First-principles data

Compound & Space group & Case & Method & Enthalpy relative to the C2/m structure [meV/atom] \\
\hline
elemental selenium & No. 154 & at 4.5 GPa & PBE+D3(BJ) & -57.91 \\